monoclinic Zn2CdHg3Te6 in Cm, No. 8 by Stillinger-Weber (force field) -> S-wave velocity of the polycrystalline material 1.572 km s⁻¹, Debye temperature from elastic wave velocities 165.6 K